Simulation summary

[PBE] Rb2Se in Fm-3m, on the lattice of Rb2S (remark: without LO-TO splitting): highest optical phonon frequency at Γ = 115 cm-1
[vdW-DF-cx] HfZr3Si4 in Pm, +2.4% shear strain between [100] and [010]: density of states N(E) averaged over approximately EF ± 0.2 eV = 0.255 states/eV per atom, E_strain = 2.558 meV/atom, shearing stress (τ) = 1.962 GPa